Q: What does PET-OMAD-S (machine-learned potential) give for Pb6S3SeTe2 (C2/m) (-1.6% uniaxial strain along [100])?
A: The energy relative to the unstrained cell is 0.743 meV/atom and the uniaxial stress, positive in tension is -0.525 GPa.

Q: What does rev-vdW-DF2 give for ZrTi3O8 (No. 21) (+1.5% [010] uniaxial strain, lateral dimensions fixed)?
A: The calculated band gap is 2.22 eV.

Task: estimate the GFN1-xTB (tight binding) result for HfGeSi4N8 (No. 160) ((10-10) biaxial strain, ε∥ = -3%, ε⊥ = 0).
Answer: hole mass (harmonic mean over directions) 1.109 m_e, energy relative to the unstrained cell 29.99 meV/atom and mean in-plane stress, positive in tension -17.89 GPa

Task: estimate the SevenNet-0+D3(BJ) (machine-learned potential) result for In2GaAlN4 (P3m1) (at 12 GPa).
Answer: volume 12.5 Å³/atom

Q: What does PET-OMat-S (machine-learned potential) give for Mg2ScTa (No. 25) (+0.8% equibiaxial strain in (001))?
A: The energy relative to the unstrained cell is 1.052 meV/atom and the mean in-plane stress, positive in tension is 1.005 GPa.

Task: estimate the MACE-MPA-0 (machine-learned potential) result for TaNi3Cu3Ga (No. 47) (12 GPa).
Answer: volume 11.7 Å³/atom

Q: What does DFT (PBEsol) give for WMo (No. 65) (+1% equibiaxial strain in (001))?
A: The energy relative to the unstrained cell is 4.419 meV/atom and the mean in-plane stress, positive in tension is 4.527 GPa.

Task: estimate the DFT (r2SCAN) result for LiAu2CuSe2 (No. 187) (remark: doubtful).
Answer: density of states within about 0.2 eV of the Fermi level 0.118 states/eV per atom